Computed values

| Compound | Space group | Case | Functional | Remark | Result |
|---|---|---|---|---|---|
| YIr₂Ga₂ | I4/mmm | 193Ir Mössbauer resonance | DFT (r2SCAN) | - | iridium quadrupole splitting Δ 2.10 mm/s; zz component of the Ir electric-field-gradient tensor in its principal axis system 13.6 ×10²¹ V/m²; asymmetry parameter η of the Ir EFG tensor 0.00 |
| LaPtTl | P6̄2m | - | DFT (r2SCAN) | - | asymmetry parameter η of the La EFG tensor 0.40 |
| amorphous Sc2O3 on monolayer MoS2 | - | - | DFT (r2SCAN) | a learned potential made the glass; this method failed its lab check | dielectric layer mass density 3.718 g/cm3; electronic dielectric constant of the gate insulator 4.258 |
| CaAuP | P6₃/mmc | electrons in the conduction band | HSE06 with spin–orbit coupling | - | max. power factor/τ (Seebeck magnitude ≥ 100 μV/K, T = 300 K) 11 ×10¹⁰ W/(m K² s) |
| Pd₃Pt₂Sn₂ | C2/m | - | DFT (r2SCAN) | - | zz component of the Pt electric-field-gradient tensor in its principal axis system 10.5 ×10²¹ V/m²; asymmetry parameter η of the Pt EFG tensor 0.07 |
| Ca2Sn3O8 | C2/m | holes | HSE06 with spin–orbit coupling | The holes are so heavy that they may hop rather than move in bands, which the calculation assumes | 900 K Seebeck coefficient when doped to 1e+18 carriers per cubic centimeter 872 μV K⁻¹; 900 K Seebeck coefficient when doped to 1e+19 carriers per cubic centimeter 674 μV K⁻¹; 900 K Seebeck coefficient when doped to 1e+20 carriers per cubic centimeter 476 μV K⁻¹; 900 K Seebeck coefficient when doped to 1e+21 carriers per cubic centimeter 278 μV K⁻¹ |
| defect wurtzite C₂HN₃ | - | 600 K | DFT (r2SCAN) | - | lattice thermal conductivity at a crystallite size of 100 nm 31 W/m-K; heat-capacity-weighted mean anharmonic linewidth relative to frequency (%) 1.3 |
| Y2Fe12Co5 | R-3m | - | r2SCAN with spin–orbit coupling | - | Y orbital moment for magnetization along the c axis -0.010 μB; orbital moment of Y for a-axis magnetisation -0.010 μB |